Calculated properties

compound & space group & theory & remark & formation energy [eV per atom] \\
\hline
LiAgCl2 & Pmmn & PBEsol & - & -1.14 \\
Al$_2$CS & R$\bar{3}$m & PBEsol & doubtful: it includes the strain energy of another functional's geometry & -0.44 \\